Calculated properties

With rev-vdW-DF2, we obtain for a SiH₃I surface species on C54-TiSi₂(131) with Si and Ti in the outermost layer (axis lengths a < b < c) (remark: some starts fell apart, so it may be short-lived) a shortest Si–Ti bond length between adsorbate and surface of 2.57 angstrom, a shortest H–Ti bond length between adsorbate and surface of 1.85 angstrom, a shortest I–Ti bond length between adsorbate and surface of 2.70 angstrom, a maximum Si-H bond length within the adsorbate of 1.66 angstrom and a silicon–iodine bond length in the adsorbate of 2.93 angstrom.